Computed values

DFT (r2SCAN) predicts that PbHgSrBa in F-43m has a G_VRH of 19.94 GPa, a polycrystalline Young's modulus (Hill) of 48.86 GPa, an elastic modulus C11 of 56.89 GPa, an elastic modulus C12 of 15.98 GPa and an elastic modulus C44 of 19.61 GPa.
MACE-MPA-0 (machine-learned potential) predicts that GaBiSe2 in R-3m has a G_VRH of 16.21 GPa, a polycrystalline Young's modulus (Hill) of 42.13 GPa, an elastic modulus C11 of 63.26 GPa, an elastic modulus C12 of 23.74 GPa, an elastic modulus C13 of 28.59 GPa and an elastic modulus C33 of 36.75 GPa.
PET-OMat-S (machine-learned potential) gives InPd2Pu2 in P4/mbm (remark: not the ground state) a G_VRH of 24.16 GPa, a polycrystalline Young's modulus (Hill) of 65.59 GPa, an elastic modulus C11 of 99.40 GPa, an elastic modulus C12 of 58.19 GPa, an elastic modulus C13 of 70.46 GPa and an elastic modulus C33 of 93.95 GPa.
DFT-PBEsol gives RbKBa2P2 in P-4m2 a G_VRH of 10.99 GPa, a polycrystalline Young's modulus (Hill) of 28.81 GPa, an elastic modulus C11 of 39.51 GPa, an elastic modulus C12 of 22.74 GPa and an elastic modulus C13 of 14.00 GPa.
PET-OMat-S (machine-learned potential) gives LiNa5SbAs in R3m a G_VRH of 7.44 GPa, a polycrystalline Young's modulus (Hill) of 19.66 GPa, an elastic modulus C11 of 36.12 GPa, an elastic modulus C12 of 20.03 GPa, an elastic modulus C13 of 4.66 GPa and an elastic modulus C33 of 36.14 GPa.
DFT-PBEsol predicts that TlNa4Cl5 in Immm has a G_VRH of 12.14 GPa, a polycrystalline Young's modulus (Hill) of 31.22 GPa, a Poisson's ratio (Hill) of 0.286, a longitudinal sound speed in the polycrystalline material of 3.539 km s⁻¹ and an aggregate shear-wave velocity V_S of 1.938 km s⁻¹.
DFT-PBEsol predicts that InAl5As3Bi3 in P3m1 has a G_VRH of 26.07 GPa, a polycrystalline Young's modulus (Hill) of 67.01 GPa, an elastic modulus C11 of 90.17 GPa, an elastic modulus C12 of 36.21 GPa, an elastic modulus C13 of 28.41 GPa and an elastic modulus C33 of 102.0 GPa.
DFT-PBEsol predicts that PbMgCs2 in Cmcm has a G_VRH of 4.97 GPa, a polycrystalline Young's modulus (Hill) of 12.93 GPa, a Poisson's ratio (Hill) of 0.300, a longitudinal sound speed in the polycrystalline material of 1.983 km s⁻¹, an aggregate shear-wave velocity V_S of 1.059 km s⁻¹ and a θ_D from elastic constants of 97.90 K.
PET-OMat-S (machine-learned potential) gives Bi2AcLi2Na in P-3m1 a G_VRH of 25.34 GPa, a polycrystalline Young's modulus (Hill) of 60.13 GPa, an elastic modulus C11 of 70.27 GPa, an elastic modulus C12 of 14.43 GPa, an elastic modulus C13 of 15.31 GPa and an elastic modulus C33 of 58.02 GPa.
SevenNet-l3i5+D3(BJ) (machine-learned potential) predicts that Na2H4InO4I in P4/nmm has a G_VRH of 12.60 GPa, a polycrystalline Young's modulus (Hill) of 33.51 GPa, an elastic modulus C11 of 40.94 GPa, an elastic modulus C12 of 26.55 GPa, an elastic modulus C13 of 28.90 GPa and an elastic modulus C33 of 46.28 GPa.
MACE-MPA-0+D3(BJ) (machine-learned potential) predicts that Ga2TeSe in P3m1 (ordered, space group P3m1, 33% unlike pairs) has a G_VRH of 18.70 GPa, a polycrystalline Young's modulus (Hill) of 47.11 GPa, a highest zone-center phonon frequency of the computed cell of 265.8 cm⁻¹, an energy measured from that of the P-6m2 ordering with an unlike-pair fraction of 33% of 3.544 meV per atom and a Poisson's ratio (Hill) of 0.260.
MACE-MPA-0 (machine-learned potential) gives Cd2ZnV in P4/mmm a G_VRH of 33.16 GPa, a polycrystalline Young's modulus (Hill) of 86.50 GPa, an elastic modulus C11 of 99.25 GPa, an elastic modulus C12 of 60.74 GPa, an elastic modulus C13 of 59.99 GPa and an elastic modulus C33 of 102.7 GPa.
PET-MAD-S 1.6 (machine-learned potential) predicts that Hg5BeS4Te2 in P3m1 has a G_VRH of 15.28 GPa, a polycrystalline Young's modulus (Hill) of 41.66 GPa, an elastic modulus C11 of 68.01 GPa, an elastic modulus C12 of 41.13 GPa, an elastic modulus C13 of 35.87 GPa and an elastic modulus C33 of 100.5 GPa.
PET-OMat-S (machine-learned potential) gives NbHfO4 in C2/m a G_VRH of 37.74 GPa, a polycrystalline Young's modulus (Hill) of 105.3 GPa, a Poisson's ratio (Hill) of 0.396, a longitudinal sound speed in the polycrystalline material of 5.788 km s⁻¹, an aggregate shear-wave velocity V_S of 2.404 km s⁻¹ and a θ_D from elastic constants of 334.3 K.
rVV10 predicts that HfZrPtSe6 in Cm has a G_VRH of 20.07 GPa, a polycrystalline Young's modulus (Hill) of 50.93 GPa and a Poisson's ratio (Hill) of 0.269.
PET-OMAD-S (machine-learned potential) predicts that Li8Mg in I4/mmm (remark: doubtful: it relaxed to a cell whose proportions differ from the given one's by over 8%) has a G_VRH of 8.38 GPa, a polycrystalline Young's modulus (Hill) of 21.45 GPa, an elastic modulus C11 of 33.28 GPa, an elastic modulus C12 of 3.42 GPa, an elastic modulus C13 of 13.43 GPa and an elastic modulus C33 of 19.30 GPa.
MACE-MPA-0 (machine-learned potential) gives FeRh6Pd in Pmm2 (remark: not the ground state) a G_VRH of 94.89 GPa, a polycrystalline Young's modulus (Hill) of 249.4 GPa, a Poisson's ratio (Hill) of 0.314, a longitudinal sound speed in the polycrystalline material of 5.527 km s⁻¹, an aggregate shear-wave velocity V_S of 2.878 km s⁻¹ and a θ_D from elastic constants of 396.6 K.
SevenNet-l3i5 (machine-learned potential) gives Ru2Cr2Ti2ZrHf in P-4m2 a G_VRH of 20.80 GPa, a polycrystalline Young's modulus (Hill) of 60.01 GPa, an elastic modulus C11 of 201.8 GPa, an elastic modulus C12 of 180.9 GPa, an elastic modulus C13 of 139.1 GPa and an elastic modulus C33 of 242.0 GPa.
PET-OMat-S (machine-learned potential) gives Bi2NiV6 in P-62m (lattice parameters set to Ti6NiBi2 values) a G_VRH of 24.90 GPa, a polycrystalline Young's modulus (Hill) of 65.52 GPa, an elastic modulus C11 of 121.4 GPa, an elastic modulus C12 of 47.62 GPa, an elastic modulus C13 of 39.47 GPa and an elastic modulus C33 of 65.79 GPa.
WC predicts that Li6AsBi in P-6m2 has a G_VRH of 23.12 GPa, a polycrystalline Young's modulus (Hill) of 54.68 GPa, an elastic modulus C11 of 70.06 GPa, an elastic modulus C12 of 19.25 GPa and an elastic modulus C13 of 0.92 GPa.
SevenNet-l3i5 (machine-learned potential) gives SnCaSeO6 in P312 a G_VRH of 45.01 GPa, a polycrystalline Young's modulus (Hill) of 117.2 GPa, an elastic modulus C11 of 220.1 GPa, an elastic modulus C12 of 108.7 GPa, an elastic modulus C13 of 52.24 GPa and an elastic modulus C33 of 107.6 GPa.
PET-OMAD-S (machine-learned potential) predicts that W5Nb in C2/m has a G_VRH of 105.5 GPa, a polycrystalline Young's modulus (Hill) of 279.8 GPa, a Poisson's ratio (Hill) of 0.326, a longitudinal sound speed in the polycrystalline material of 4.827 km s⁻¹, an aggregate shear-wave velocity V_S of 2.454 km s⁻¹ and a θ_D from elastic constants of 325.0 K.
SevenNet-l3i5 (machine-learned potential) gives NaAlSiO4 in I-4 a G_VRH of 34.84 GPa, a polycrystalline Young's modulus (Hill) of 86.68 GPa, an elastic modulus C11 of 106.3 GPa, an elastic modulus C12 of 19.29 GPa, an elastic modulus C13 of 42.02 GPa and an elastic modulus C33 of 88.87 GPa. In the lab, NaAlSiO4 (nepheline, P63) shows a shear modulus of 31.2 GPa (natural mineral, Vishnevya Mts) and a Young's modulus of 77.4 GPa (natural mineral, Vishnevya Mts).
PET-MAD-S 1.6 (machine-learned potential) gives W2Nb5 in R-3m a G_VRH of 34.86 GPa, a polycrystalline Young's modulus (Hill) of 96.74 GPa, an elastic modulus C11 of 191.5 GPa, an elastic modulus C12 of 121.6 GPa, an elastic modulus C13 of 120.4 GPa and an elastic modulus C33 of 185.6 GPa.
PET-OMat-S (machine-learned potential) predicts that Ga4Ti3 in Immm has a G_VRH of 53.95 GPa, a polycrystalline Young's modulus (Hill) of 139.1 GPa, a Poisson's ratio (Hill) of 0.289, a longitudinal sound speed in the polycrystalline material of 5.410 km s⁻¹, an aggregate shear-wave velocity V_S of 2.946 km s⁻¹ and a θ_D from elastic constants of 387.3 K.
vdW-DF3-opt2 predicts that TlPb2F5 in I4/mmm (on the lattice of CsPb2F5) has a G_VRH of 10.85 GPa, a polycrystalline Young's modulus (Hill) of 28.37 GPa, an elastic modulus C11 of 87.38 GPa, an elastic modulus C12 of 33.06 GPa and an elastic modulus C13 of 4.30 GPa.
rev-vdW-DF2 predicts that In2Zn2S2Se3 in P-3m1 has a G_VRH of 16.92 GPa, a polycrystalline Young's modulus (Hill) of 44.18 GPa, an elastic modulus C11 of 80.58 GPa, an elastic modulus C12 of 34.16 GPa and an elastic modulus C13 of 15.86 GPa.
GFN1-xTB (tight binding) gives Ti4AlN4 in I4/m a G_VRH of 90.22 GPa, a polycrystalline Young's modulus (Hill) of 235.5 GPa, an elastic modulus C11 of 331.8 GPa, an elastic modulus C12 of 132.3 GPa, an elastic modulus C13 of 127.3 GPa and an elastic modulus C33 of 375.4 GPa.
HISS gives IrCs4S4 in C2/m (remark: not the ground state) a G_VRH of 7.93 GPa, a polycrystalline Young's modulus (Hill) of 20.58 GPa, a maximum local spin moment of 1.576 μB, a Poisson's ratio (Hill) of 0.298, a longitudinal sound speed in the polycrystalline material of 2.511 km s⁻¹ and an aggregate shear-wave velocity V_S of 1.346 km s⁻¹.
PET-OMat-S (machine-learned potential) predicts that Cu2RuV in P4/mmm has a G_VRH of 89.82 GPa, a polycrystalline Young's modulus (Hill) of 234.0 GPa, an elastic modulus C11 of 299.4 GPa, an elastic modulus C12 of 199.8 GPa, an elastic modulus C13 of 133.8 GPa and an elastic modulus C33 of 264.5 GPa.
MACE-MPA-0 (machine-learned potential) predicts that NbZr2SiC4 in P3m1 has a G_VRH of 33.32 GPa, a polycrystalline Young's modulus (Hill) of 93.18 GPa, an elastic modulus C11 of 202.8 GPa, an elastic modulus C12 of 131.4 GPa, an elastic modulus C13 of 122.4 GPa and an elastic modulus C33 of 219.0 GPa.
PET-MAD-S 1.6 (machine-learned potential) gives HgIn4S3 in P2/c a G_VRH of 16.27 GPa, a polycrystalline Young's modulus (Hill) of 43.30 GPa, a Poisson's ratio (Hill) of 0.331, a longitudinal sound speed in the polycrystalline material of 3.115 km s⁻¹, an aggregate shear-wave velocity V_S of 1.567 km s⁻¹ and a θ_D from elastic constants of 182.2 K.